Calculated properties

Bi4Ta6Nb12O13 [P4/mmm, #123]; r²SCAN; shear modulus 81 GPa; E-modulus 207 GPa
AgNiCoPdO4 [P2/m, #10]; r²SCAN; shear modulus 53 GPa; E-modulus 145 GPa
YThO2N [P3m1]; r²SCAN; shear modulus 53 GPa; E-modulus 141 GPa
Heusler ScPd2Al; r²SCAN; shear modulus 45 GPa; E-modulus 121 GPa